Simulation summary

| crystal | symmetry | case | method | remark | relative enthalpy ΔH vs. the C2/m polymorph [meV per atom] |
|---|---|---|---|---|---|
| Se | Pm3̄m | at 1 GPa | DFT (LDA) | doubtful: it includes the strain energy of another functional's geometry | -13.21 |